Simulation summary

We ran DD-PBE0 on HSE06 geometries on Au on Si's site next to interstitial F in diamond cubic Si [Fd-3m] (charge +1, spin 1/2, about Cs symmetry, nucleus: Si with 3 Si at 2.33 to 2.36 Å and 1 Au at 2.44 Å, 4.18 Å from the atom with the most spin, mean of 2 alike) (remark: rough, as it's sensitive to the k-mesh; the isotropic part lacks core polarization) and found that its isotropic ²⁹Si hyperfine coupling a is -18.2 MHz and its axial ²⁹Si hyperfine coupling b (A∥ = a + 2b) is -8.46 MHz.